First-principles data

When the (11-20) trigonal IrPtAl$_{3}$ surface [P3m1] (thickness t = 8.4 Å) is calculated with MACE-MPA-0 (machine-learned potential), the surface energy is 1.5 J m⁻².
We ran WC on the (100) surface of In2Ga3Sb5 [Imm2] (8.9 Å film) (remark: doubtful: it includes the strain energy of another functional's geometry) and found that its surface energy is 0.5 J m⁻².
We ran r2SCAN on the (11-20) hexagonal BaAgAs surface [P6$_{3}$/mmc] (thickness t = 9.0 Å) and found that its surface energy is 0.8 J m⁻².
When the (010) monoclinic Sn$_{3}$Ge$_{3}$SeS$_{2}$Te$_{3}$ surface [Cm] (thickness t = 12.4 Å) is calculated with PBE (remark: doubtful: it includes the strain energy of another functional's geometry), the surface energy is 0.2 J m⁻².
We ran PBEsol on the (010) orthorhombic TiVO$_{4}$ surface [Cmmm] (thickness t = 9.8 Å) and found that its surface energy is 0.5 J m⁻².
When the (11-20) surface of delta-AuSn [P63/mmc] (8.7 Å film) is calculated with PW91 (remark: doubtful: it includes the strain energy of another functional's geometry), the surface energy is 0.6 J m⁻².
We ran PET-OMat-S (machine-learned potential) on the (100) surface of CsMoFeP2 [I-4m2] (3.9 Å film) and found that its surface energy is 0.9 J m⁻².
We ran r2SCAN on the (110) cubic Li$_{2}$AgIn surface [F-43m] (thickness t = 11.5 Å) (remark: doubtful: it includes the strain energy of another functional's geometry) and found that its surface energy is 0.8 J m⁻².
We ran BLYP on the (100) CrB-type NiB surface (thickness t = 8.7 Å) (remark: doubtful: it includes the strain energy of another functional's geometry) and found that its surface energy is 1.6 J m⁻².
We ran LDA (VWN) on the (100) tetragonal HfH$_{2}$ surface (thickness t = 6.9 Å) (remark: doubtful: it includes the strain energy of another functional's geometry) and found that its surface energy is 2.2 J m⁻².
We ran BLYP on the (0001) hexagonal WRh$_{3}$ surface [P6$_{3}$/mmc] (thickness t = 6.5 Å) (remark: doubtful: it includes the strain energy of another functional's geometry) and found that its surface energy is 1.7 J m⁻².
When the (110) surface of FeCoB [Fmmm] (3.6 Å film) is calculated with PBEsol, the surface energy is 3.0 J m⁻².
When the (11-20) rhombohedral PTaC$_{2}$ surface [R3m] (thickness t = 15.2 Å) is calculated with PBEsol (remark: doubtful: the cells may differ in a second way, such as a distortion that only some of them made, so their differences needn't come from the stated change), the surface energy is 0.9 J m⁻².
When the (100) orthorhombic Cd$_{5}$S$_{4}$Se surface [Imm2] (thickness t = 6.2 Å) is calculated with MACE-MPA-0 (machine-learned potential), the surface energy is 0.4 J m⁻².
We ran PBE on the (11-20) trigonal In$_{2}$AlAsSb$_{2}$ surface [P3m1] (thickness t = 4.5 Å) and found that its surface energy is 0.3 J m⁻².
We ran PBEsol on the (110) B1 NaBr surface (thickness t = 6.3 Å) and found that its surface energy is 0.3 J m⁻². Experiment gives NaBr (Fm-3m) a surface energy of 0.178 J/m² ((001) face, extrapolated to 0 K, cleavage or contact angle).
We ran PBEsol on the (11-20) surface of Pb2CGe [R3m] (6.6 Å film) and found that its surface energy is 0.9 J m⁻².
We ran PBEsol on the (010) orthorhombic HfTiSi$_{4}$ surface [Amm2] (thickness t = 7.2 Å) and found that its surface energy is 2.2 J m⁻².
We ran PBEsol on the (11-20) surface of AlCo [P-6m2] (8.1 Å film) and found that its surface energy is 2.2 J m⁻².
We ran revPBE on the (110) CsCl-type LiPb surface (thickness t = 9.9 Å) (remark: doubtful: it includes the strain energy of another functional's geometry) and found that its surface energy is 0.4 J m⁻².
We ran PET-OMat-S (machine-learned potential) on the (010) monoclinic BiInS$_{3}$ surface [P2$_{1}$/m] (thickness t = 7.7 Å) and found that its surface energy is 0.3 J m⁻².
We ran PBEsol on the (001) surface of PdAl [P213] (4.9 Å film) (remark: doubtful: it includes the strain energy of another functional's geometry) and found that its surface energy is 1.6 J m⁻².
When the (001) monoclinic CoNiSi$_{2}$ surface [P2$_{1}$] (thickness t = 13.3 Å) is calculated with AM05 (remark: doubtful: it includes the strain energy of another functional's geometry), the surface energy is 1.7 J m⁻².
When the (11-20) trigonal Al$_{2}$BAs$_{3}$ surface [P3m1] (thickness t = 3.8 Å) is calculated with PW91 (remark: doubtful: it includes the strain energy of another functional's geometry), the surface energy is 0.5 J m⁻².
When the (001) surface of Li2Pt3B [P4332] (5.1 Å film) is calculated with PET-OMAD-S (machine-learned potential), the surface energy is 1.7 J m⁻².
We ran PBE on the (0001) rhombohedral Rh$_{2}$S$_{3}$ surface [R-3c] (thickness t = 5.3 Å) and found that its surface energy is 0.9 J m⁻².
When the (11-20) trigonal InAuNiSn surface [P3m1] (thickness t = 8.4 Å) is calculated with vdW-DF2 (remark: doubtful: it includes the strain energy of another functional's geometry), the surface energy is 0.6 J m⁻².
When the (110) zincblende CdS surface [F-43m] (thickness t = 14.5 Å) is calculated with PBE+D3 (remark: doubtful: it includes the strain energy of another functional's geometry), the surface energy is 0.6 J m⁻².
When the (10-10) hcp Cd surface [P6$_{3}$/mmc] (thickness t = 7.6 Å) is calculated with WC (remark: doubtful: it includes the strain energy of another functional's geometry), the surface energy is 0.5 J m⁻². Measurements on Cd (phase not stated) find a mean surface energy of 0.67 J/m² (573 K).
When the (100) orthorhombic TiPtSi$_{2}$ surface [Pmn2$_{1}$] (thickness t = 7.1 Å) is calculated with LDA (remark: doubtful: it includes the strain energy of another functional's geometry), the surface energy is 1.6 J m⁻².
We ran LDA on the (11-20) surface of CuPt-ordered InGaSb2 [R3m] (8.9 Å film) (remark: doubtful: it includes the strain energy of another functional's geometry) and found that its surface energy is 0.5 J m⁻².
When the (100) surface of SnSiO4 [P-421m] (9.1 Å film) is calculated with PW91 (remark: doubtful: it includes the strain energy of another functional's geometry), the surface energy is 0.8 J m⁻².